optB88-vdW//rev-vdW-DF2 gives CH3CH2OH* → CH2CH2OH* + H* on Ru(0001) precovered with 9.8 CO/nm² (1.02 nm² surface supercell) (remark: the same calculation in rev-vdW-DF2 missed its lab check on clean surfaces' barriers; any barrier to entering the layer is left out) an energy of the transition state relative to the gas-phase reactant of 0.07 eV.

rev-vdW-DF2 predicts that the reaction MoO2(acac)2* → MoO2(acac)* + acac* on Mo(110) precovered with 24.0 B per nm² (1.75 nm² cell, acac: acetylacetonate) (remark: this method missed its lab check on clean surfaces' barriers; the search may have missed a lower arrangement of the layer; the saddle is mainly another motion than the bond's breaking) has an energy of the transition state relative to the gas-phase reactant of -1.76 eV.